| Compound | System | Functional | Remark | Mean length of the stretching bonds [Å] |
|---|---|---|---|---|
| α-cristobalite SiO2(101) slab bearing 4.9 single silanols (≡Si-OH) per square nanometer of surface | band of the antisymmetric Ge-O stretch of OH bonded to Ge (mixed with the Ge-O stretch of O bonded to Ge and Hf; torsion of OH bonded to Ge; one mode per cell) at the reacting site after the step Ge-O-H* + Hf(NMe2)4 → Ge-O-Hf(NMe2)3* + HNMe2 (earlier: GeCl4 binds at O-H and loses Cl as HCl, then H2O replaces the grafted group's Cl with OH, releasing HCl (three times)), 1.6 nm² cell | DFT-PBEsol | the product may have lower forms | 1.746 |
| β-Si3N4(0001) with 6.0 NH2/nm² and 6.0 NH/nm² | band of the symmetric N-H stretch of weakly hydrogen-bonded NH2 bonded to Si (3 modes per cell) at the reacting site before the step N-H* + SiPh(OMe)3 → N-SiPh(OMe)2* + MeOH, 1.5 nm² cell | DFT-PBEsol | - | 1.023 |